Calculated properties

Calculations on a substitutional cobalt atom (Co<sub>Ge</sub>) in Ge (at the measured lattice, charge 0, spin 1/2, about C3v symmetry, nucleus: Ge with 4 Ge at 2.44 to 2.46 Å, 3.99 Å from the atom with the most spin, mean of 3 alike) with hybrid DFT (HSE06) (remark: may be spin-contaminated; the isotropic part lacks core polarization) yield a germanium-73 hyperfine tensor eigenvalue closest to zero of -8.16 MHz, a ⁷³Ge A-tensor principal component (second largest in magnitude) of -8.97 MHz and a ⁷³Ge principal hyperfine coupling constant (largest in magnitude) of -9.12 MHz.